Simulation summary

| Crystal | Case | Functional | Remark | Result |
|---|---|---|---|---|
| a-SiO$_{2}$ slab with 4.1 surface OH per nm² | dicarbonyl(cyclopentadienyl)(ethyl)ruthenium adsorbed on a full inhibitor layer of acetic acid (bound by AcOH + OH* → C2H3O2* + H2O; 3.4 per nm²), supercell area of 1.45 nm² | rev-vdW-DF2//r2SCAN+rVV10 | not checked against measurements; one patch of a glass that a learned potential made; the slab has a lower form | E$_{ads}$ of the molecule (negative = bound) -0.65 eV |
| clean tungsten (110) surface | reaction HfCp(NMe2)3 → C11H22HfN3* + H* (by C-H scission; HfCp(NMe2)3 = (cyclopentadienyl)tris(dimethylamido)hafnium) at a full inhibitor layer of butanethiol (bound by BuSH → C4H9S* + ½ H2; 6.1 per nm²), less one molecule per cell,, surface cell area 1.48 nm², p = 10 Pa | transition-state theory on r2SCAN+rVV10 | not checked against measurements; from a constrained structure, not a true saddle; the reference layer relaxed to a lower form; with estimated vibrations | Arrhenius activation energy referenced to the adsorbed state at 250 °C 4.84 eV; log10(A / s⁻¹) for the reaction from the adsorbed state at 250 °C 8.2; log10 of the forward rate constant from the adsorbed state (s⁻¹) at 250 °C -38.5; log10 of the reaction probability at 250 °C -52.5 |
| clean copper (111) surface | reaction [C4H9S]* + HfCp2Me2 → Me* + [C4H9S]Hf(C5H5)2Me (HfCp2Me2 = bis(cyclopentadienyl)dimethylhafnium) at a full inhibitor layer of butanethiol (bound by BuSH → C4H9S* + ½ H2; 6.1 per nm²), less one molecule per cell,, surface cell area 1.48 nm², p = 10 Pa | transition-state theory on rev-vdW-DF2//r2SCAN+rVV10 | not checked against measurements; a structure isn't fully relaxed; from a constrained structure, not a true saddle; with estimated vibrations | Arrhenius activation energy referenced to the adsorbed state at 250 °C 4.00 eV; log10 of the forward rate constant from the adsorbed state (s⁻¹) at 250 °C -26.5; log10 of the reaction probability at 250 °C -40.5 |
| a-HfO$_{2}$ slab with 6.7 surface OH per nm² | reaction O-H* + HfCpCl3 → O-HfCl3* + CpH (HfCpCl3 = trichloro(cyclopentadienyl)hafnium) at a full inhibitor layer of aniline (bound by aniline + OH* → C6H6N* + H2O; 4.2 per nm²), less one molecule per cell,, supercell area of 1.19 nm² | r2SCAN+rVV10 | not checked against measurements; one patch of a glass that a learned potential made | E$_{TS}$ − E(separated reactants) 0.67 eV; E$_{TS}$ − E$_{IS}$, with the adsorbed state as initial state (IS) 1.46 eV; ΔE$_{TS}$, inhibited minus uninhibited surface, each at its best site 1.91 eV; energy of the adsorbed products relative to the separated reactants 0.13 eV; ΔE, separated reactants → separated products 0.56 eV |
| clean ruthenium (0001) surface | reaction Hf(MeCp)2Me2 → Hf(MeCp)Me2* + MeCp* (Hf(MeCp)2Me2 = dimethylbis(methylcyclopentadienyl)hafnium) at a full inhibitor layer of butanethiol (bound by BuSH → C4H9S* + ½ H2; 5.7 per nm²), less one molecule per cell,, surface cell area 1.57 nm², p = 10 Pa | transition-state theory on optB88-vdW//r2SCAN+rVV10 | not checked against measurements; from a constrained structure, not a true saddle; the final products' energy is unknown; with estimated vibrations | log10 of the site-normalised net rate (s⁻¹) at 150 °C, parallel reactions not considered -60.7; log10 of the site-normalised net rate (s⁻¹) at 250 °C, parallel reactions not considered -49.7; log10 of the site-normalised net rate (s⁻¹) at 350 °C, parallel reactions not considered -42.1 |
| amorphous Si$_{3}$N$_{4}$ film surface with NH$_{2}$ and NH site densities of 4.3 and 4.3 nm⁻², respectively | reaction N-H* + Ir(acac)3 → N-Ir(acac)2* + Hacac (Ir(acac)3 = tris(acetylacetonato)iridium), surface cell area 2.33 nm², p = 10 Pa | transition-state theory on r2SCAN+rVV10 | this method missed its lab check on sticking probabilities; its edge-sharing tetrahedra may be unusually reactive; one patch of a glass that a learned potential made; the slab has a lower form | Arrhenius activation energy referenced to the adsorbed state at 250 °C 1.75 eV; log10(A / s⁻¹) for the reaction from the adsorbed state at 250 °C 12.1; log10 of the forward rate constant from the adsorbed state (s⁻¹) at 250 °C -4.7; log10 of the reverse rate constant in s⁻¹ at 250 °C 4.7; log10 of the reaction probability at 250 °C -14.7 |
| bare TiN(100) | H2 adsorbed on a full inhibitor layer of HCOOH (bound by HCOOH → CHO2* + ½ H2; 5.6 per nm²), 1.78 nm² cell | transition-state theory on r2SCAN+rVV10 | this method missed its lab check on layers' densities and losses | log10 of the desorption prefactor of the molecularly adsorbed species in s⁻¹ at 250 °C 12.7; log10 of the rate constant for non-dissociative desorption in s⁻¹ at 150 °C 12.9; log10 of the rate constant for non-dissociative desorption in s⁻¹ at 250 °C 12.9; log10 of the rate constant for non-dissociative desorption in s⁻¹ at 350 °C 12.8; log10 of the rate constant for non-dissociative desorption in s⁻¹ at 450 °C 12.8 |
| amorphous MoO3 with 4.1 OH per nm² (a model of molybdenum's native oxide), carrying the product of O-H* + Ru(acac)3 → O-Ru(acac)2* + Hacac | reaction Ru(acac)2* + H2 → RuH(acac)* + Hacac, 1.46 nm² cell | optB88-vdW//r2SCAN+rVV10 | not checked against measurements; one patch of a glass that a learned potential made; the precursor's own reaction is doubtful | E$_{TS}$ − E$_{IS}$, with the adsorbed state as initial state (IS) 1.43 eV; E$_{TS}$ − E(separated reactants) 1.32 eV; energy of the adsorbed products relative to the separated reactants 0.09 eV; ΔE, separated reactants → separated products 2.18 eV; by-product desorption energy 2.08 eV |
| a-Al$_{2}$O$_{3}$ slab with 7.2 surface OH per nm² | reaction O-H* + ZnEt2 → O-ZnEt* + C2H6 (ZnEt2 = diethylzinc) at a full inhibitor layer of aniline (bound by aniline + OH* → C6H6N* + H2O; 4.5 per nm²), less one molecule per cell,, supercell area of 1.11 nm² | r2SCAN+rVV10 | one patch of a glass that a learned potential made; the slab has a lower form | Bader net atomic charge of the reacting H at the saddle point 0.41 e; Bader net atomic charge of the reacting Zn at the saddle point 0.97 e; Bader net atomic charge of the reacting C at the saddle point -0.39 e |